Computed values

| crystal | symmetry | method | D_calc [g/cm³] | ΔE vs. competing phases [meV per atom] | atomization energy per atom [eV per atom] | electronic DOS g(EF) [per eV per atom] |
|---|---|---|---|---|---|---|
| Ag6ZnIn3 | P21/m | DFT (r2SCAN) | 9.45 | 27 | 2.62 | 0.26 |